FePt<sub>5</sub> (space group P-62m, #189) was studied in DFT (r2SCAN), where its enthalpy of formation equals -0.14 eV/atom. Within PET-MAD-S 1.6 (machine-learned potential), BaSr<sub>3</sub>Pd (space group Cmc2<sub>1</sub>, #36) is found to have an enthalpy of formation of -0.27 eV/atom. Within hybrid DFT (HSE06), BaTiF<sub>6</sub> (space group R-3m, #166) is found to have an enthalpy of formation of -3.85 eV/atom. In the lab, As2Te3 (C2/m) shows a formation enthalpy of -38 kJ/mol. α-As<sub>2</sub>Te<sub>3</sub> was studied in r2SCAN+D4 (remark: doubtful: it includes the strain energy of another functional's geometry), where its enthalpy of formation equals 0.00 eV/atom. Ti<sub>6</sub>Ru<sub>5</sub>Ir (space group Immm, #71) was studied in optB88-vdW (remark: doubtful: it includes the strain energy of another functional's geometry), where its enthalpy of formation equals -0.83 eV/atom. MoRu4Ni3 (space group Pmm2) was studied in DFT-PBEsol, where its enthalpy of formation equals 0.10 eV/atom. Sc<sub>2</sub>N (space group R-3m, #166) was studied in hybrid DFT (HSE06) (remark: doubtful: it includes the strain energy of another functional's geometry), where its enthalpy of formation equals -1.35 eV/atom. Pt<sub>2</sub>S<sub>3</sub>Se (space group Cm, #8) was studied in PET-MAD-S 1.6 (machine-learned potential) (remark: doubtful: it includes the strain energy of another functional's geometry), where its enthalpy of formation equals -0.47 eV/atom. Ti<sub>2</sub>TaSi<sub>6</sub> (space group C222, #21) was studied in OFR2 (remark: doubtful: it includes the strain energy of another functional's geometry), where its enthalpy of formation equals -0.50 eV/atom. Within BLYP, Y<sub>2</sub>Ir<sub>4</sub>RhB<sub>4</sub> (space group Fmmm, #69) (remark: doubtful: it includes the strain energy of another functional's geometry) is found to have an enthalpy of formation of -0.74 eV/atom. SrGe<sub>2</sub>I<sub>6</sub> (space group C2/m, #12) was studied in rev-vdW-DF2, where its enthalpy of formation equals -1.08 eV/atom. Y<sub>2</sub>VAsO<sub>8</sub> (space group I-4m2, #119) was studied in hybrid DFT (HSE06), where its enthalpy of formation equals -2.88 eV/atom. Hf2PtS4Se2 (space group P3m1) was studied in r2SCAN+rVV10, where its enthalpy of formation equals -1.35 eV/atom. BiGaO3 (space group Pnma) was studied in r2SCAN+D3(BJ), where its enthalpy of formation equals -1.68 eV/atom. MoSi<sub>7</sub>C<sub>8</sub> (space group P3m1, #156) was studied in revTPSS (remark: doubtful: it includes the strain energy of another functional's geometry), where its enthalpy of formation equals -0.21 eV/atom. In<sub>6</sub>Al<sub>2</sub>Sb<sub>5</sub>PAs<sub>2</sub> (space group Imm2, #44) was studied in PET-OMAD-S+D3(BJ) (machine-learned potential), where its enthalpy of formation equals -0.04 eV/atom.